Task: estimate the optB88-vdW//rev-vdW-DF2 result for the reaction CuI* + Al* → AlI* + Cu* on Al-terminated θ-CuAl2(001) (remark: the same calculation in rev-vdW-DF2 missed its lab check; the saddle is only one stage's, and another may be higher; a lower minimum lies just before the saddle; DFT didn't follow the whole path; the top lies below the separated reactants or products).
Answer: reaction barrier referenced to the separately adsorbed reactants 0.28 eV

Task: estimate the r2SCAN+rVV10//rev-vdW-DF2 result for MoBr3 adsorbed on Br-precovered Mo(110) with 5.3 Br atoms per nm² (1.12 nm² surface supercell) (remark: the same calculation in rev-vdW-DF2 missed its lab check on clean surfaces).
Answer: energy of adsorption (negative = exothermic) -4.05 eV

Q: What does RPBE give for interstitially dissolved F at the [1-10] symmetric tilt Σ3 (111) grain boundary in CsCl-type RuAl (A = 0.62 nm² per solute) (remark: not checked against measurements)?
A: The most negative segregation energy from an interstitial site in bulk RuAl (negative if segregation is favoured) is -2.44 eV.

Task: estimate the r2SCAN meta-GGA result for wurtzite Al0.75Sc0.25N with Mg on 4.17% of the cation sites and Zr on 4.17% of the cation sites (stress-free, one quasi-random Al32Sc12Zr2Mg2N48 cell, single domain) (remark: not checked against measurements).
Answer: stiffness matrix element C11 311 GPa, stiffness matrix element C12 143 GPa, stiffness matrix element C13 128 GPa, stiffness matrix element C33 227 GPa and stiffness matrix element C44 100 GPa

Q: What does DFT-LDA give for polar o-HfO2 co-doped on the cation sublattice with Y (3.12%) and Ta (3.12%) (fully relaxed, single Hf30YTaO64 SQS) (remark: not checked against measurements)?
A: The tr(ε_∞)/3 is 5.17.

Task: estimate the HSE06 ΔSCF on r2SCAN geometries result for a Ga atom (with a share of the trapped electrons; neighbours O at 1.83, 1.86 and 2.04 Å; nearest metal Ga at 2.41 Å; 1.7 Å from the defect) at an O vacancy holding one H (charge -1; as H on metal; the missing O was bonded to 1 In, 2 Ga and 1 Zn; nearest metals Ga at 1.7 Å, Ga at 1.7 Å, Zn at 1.9 Å, In at 2.6 Å and Ga at 3.2 Å) in amorphous InGaZnO_x (In/Ga/Zn molar ratio 1/3/6) (remark: not checked against measurements; a learned potential made the glass; metals trap two of the electrons, and in HSE06 such forms are almost never as stable as charge +1; without the cell's charged background, about 0.2 eV higher per unit of positive charge).
Answer: Ga 2p binding energy relative to the average for gallium in the defect-free film -0.66 eV

Task: estimate the rev-vdW-DF2 result for F atom adsorbed on the Si-terminated NbSi2(10-12) surface.
Answer: ΔE_ZPE upon adsorption 0.05 eV, q_ads (Bader) -0.86 e, ΔΦ (after minus before adsorption) at one adsorbate per 1.53 nm² -0.03 eV and highest harmonic wavenumber of the adsorbate 485 cm-1

Q: What does ωB97M-V//ωB97X-D3(BJ) give for the gas-phase protolysis BCl3 + (CH3)2NNH2 → BCl2NHN(CH3)2 + HCl (remark: this method missed its lab check on activation energies)?
A: The Δ‡H at 298 K (singlet PES, referenced to separated reactants) is 9.3 kJ/mol.

Task: estimate the scalar-relativistic r2SCAN result for a neutral Nb atom interacting with a neutral Ru atom in vacuum (projectile: Ru, target: Nb at rest, energy: lab frame, scattering: classical, potential: repulsive part, state: lowest found) (remark: not checked against measurements).
Answer: nuclear stopping cross section at 209 eV 453 eV Å², nuclear stopping cross section at 626 eV 926 eV Å², nuclear stopping cross section at 2088 eV 1820 eV Å² and nuclear stopping cross section at 6264 eV 2900 eV Å²

Q: What does r2SCAN+rVV10 give for a Pca2_1 HfO2 (111) slab in vacuum (2 cation layers) (polar axis: c, cell area: 45 Å², adsorbed H2O: 4 per face, H⁺ moved from positive to negative face: 1) (remark: not checked against measurements)?
A: The average cation Bader charge in cation layer 1 (counted from the positive polar surface) is 2.66 e and the average cation Bader charge in cation layer 2 (counted from the positive polar surface) is 2.66 e.

Task: estimate the ωB97M-V//r2SCAN+rVV10 result for Mo(C6H6)2/a-SiO2 with 4.1 surface OH groups per nm² (molecular adsorbate, areal density 0.69 nm⁻²) (remark: the same calculation in r2SCAN+rVV10 missed its lab check; one small patch, and a learned potential made the glass; the surface is metastable, as it has a lower form).
Answer: adsorption energy, defined as E(adsorbate/surface) − E(surface) − E(free adsorbate) -1.15 eV

Task: estimate the harmonic transition-state theory on RPBE//rev-vdW-DF2 result for the reaction Ta((CH3)3CNH)(NH)* → Ta((CH3)3CNH2)N* on N-terminated ε-TaN(10-11).
Answer: lg(k_fwd/s⁻¹) at 200 °C -2.2, lg(k_fwd/s⁻¹) at 300 °C 0.5, lg(k_fwd/s⁻¹) at 400 °C 2.3 and log10 of the reverse rate constant in s⁻¹ at 300 °C 2.9

Task: estimate the r2SCAN meta-GGA result for an O atom (neighbours Ga at 1.85 Å (which has 3 O), Zn at 2.11 Å (5 O), Zn at 2.15 Å (5 O), In at 2.30 Å (5 O); 2.78 Å from the defect) at an O vacancy (charge +1; the missing O was bonded to 2 In, 1 Ga and 1 Zn; nearest metals Ga at 1.8 Å, Zn at 1.9 Å, In at 2.7 Å, In at 2.8 Å and Zn at 3.3 Å) in amorphous In-Ga-Zn oxide (In:Ga:Zn = 2:1:2) (remark: not checked against measurements; a learned potential made the glass; this form is never the stable one in HSE06).
Answer: ¹⁷O isotropic hfcc -33.5 MHz, smallest-magnitude principal value of the ¹⁷O hyperfine tensor -24.3 MHz, ¹⁷O hyperfine coupling A_yy (intermediate-magnitude principal value) -24.6 MHz and oxygen-17 principal hyperfine parameter A of largest magnitude -51.5 MHz

Q: What does r2SCAN+rVV10//rev-vdW-DF2 give for NiSi2 (111) (#225) (outer planes as cut: Si/Ni/Si/Si at depths of 0.0/0.8/1.6/3.1 Å) (remark: not checked against measurements)?
A: The work function is 4.7 eV.
In the lab, NiSi2 (Fm-3m) shows a work function of 5.03 eV.

Task: estimate the r2SCAN meta-GGA result for a nickel dopant on an aluminum site in alpha-Al2O3 (remark: this charge state isn't settled).
Answer: nearest-neighbour Ni–O distance, charge state -1 1.97 angstrom, Ni off-site displacement, q = -1 0.03 angstrom, nearest-neighbour Ni–O distance, charge state -2 1.95 angstrom and Ni off-site displacement, q = -2 0.30 angstrom

Q: What does r2SCAN-D4//ωB97X-D3(BJ) give for the electron-induced dipolar dissociation of gaseous SiHClI into H⁻ and SiClI⁺ (remark: not checked against measurements)?
A: The minimum energy thermochemically required for the reaction at 0 K is 10.41 eV.

Q: What does r2SCAN + transition-state theory with a kT/h prefactor give for trivalent Si center back-bonded to two Si atoms and one O atom near the interface of Si(001)/SiO2/HfO2 (0.5 Å into the Si from interface 4, the lower (001) face of Si against SiO2, total charge +1, reaction: Si-F → bare Si + F in a nearby bond) (remark: one path at one site in one model; not checked against measurements)?
A: The log10 of the reverse rate per second (at 125 °C) is 0.9 and the log10 of the reverse rate per second (at 400 °C) is 6.0.

Q: What does PBE0-D3(BJ) give for the gas-phase reaction CuCp(C2Me2) → CuCp + butyne (C2Me2: 2-butyne, butyne: 2-butyne)?
A: The r(Cu-C), leaving ligand, reactant geometry is 1.958 angstrom, the total Wiberg-Mayer bond index to the leaving ligand is 0.70, the net Bader charge on the leaving group in the reactant is -0.03 e and the unrelaxed electronic dissociation energy is 216 kJ/mol.

Q: What does scalar-relativistic r2SCAN give for an isolated pair of neutral Ne and Sb atoms (lowest electronic state found, relative to the separate atoms) (remark: not checked against measurements)?
A: The E_int at R = 1.8 Å is 3.980 eV, the E_int at R = 2 Å is 2.449 eV, the E_int at R = 2.2 Å is 1.362 eV, the E_int at R = 2.4 Å is 0.745 eV, the E_int at R = 2.6 Å is 0.398 eV and the E_int at R = 2.8 Å is 0.207 eV.

Q: What does DFT (PBEsol) give for the P21/c monoclinic phase of Hf0.5Zr0.5O2 with Ti dopants occupying 6.25% of cation sites (in-plane cell vectors of the polar phase's (001) plane scaled by -3% biaxial strain, own orientation of lowest energy, one special quasi-random Hf15Zr15Ti2O64 cell) (remark: not checked against measurements)?
A: The shortest axis of the pseudocubic unit cell is 4.864 angstrom, the intermediate pseudocubic lattice constant is 5.077 angstrom and the length of the longest pseudocubic cell edge is 5.386 angstrom.

Q: What does HSE06 on r2SCAN geometries give for an H atom (neighbours Ga at 1.75 Å (which has 4 O), In at 2.00 Å (4 O); nearest O at 2.41 and 2.52 Å) at interstitial H (charge -1; as H on metal; nearest metals Ga at 1.8 Å, In at 2.0 Å, Zn at 2.3 Å, Ga at 2.9 Å and In at 3.2 Å) in am-InGaZnO4 (remark: such values missed their lab check, which had only other elements; a learned potential made the glass; usually not the lowest form at this charge; includes a lasting rearrangement of the glass)?
A: The nuclear quadrupole coupling constant C_Q of ²H is 0.054 MHz and the η (EFG) is 0.14.

Q: What does DD-r2SCAN give for an indium-vacancy complex (V_Si–In_Si) in c-Si (overall spin moment 0 μB when the defect charge is +1, 1 μB when it is 0) (remark: it has rearranged away from the named sites; from an extrapolated curve; such barriers missed their lab check, and real ones can be far lower)?
A: The classical barrier to hole trapping by the defect in charge state 0, from configuration-coordinate curves is 0.79 eV.

Q: What does r2SCAN (VASP) give for substitutional Zn on the Al site at the (111) intrinsic stacking fault in Al (#225)?
A: The relaxation volume at a bulk-like site far from the fault plane is -1.0 Å³.

Task: estimate the RPBE + defect scattering theory result for an interstitial tin atom in CoSi2 (#225) (remark: not checked against measurements; may not be converged with the cell's size).
Answer: residual resistivity per atomic percent in the dilute limit 7.86 μΩ cm per at.%